{"formula": "Cd2SSe", "sg": "Cm", "case": "ordered Cm structure with 56% unlike-atom pairs", "xc": "DFT (r2SCAN)", "ΔE relative to the Cm ordered structure (44% unlike pairs) [meV atom⁻¹]": -1.777}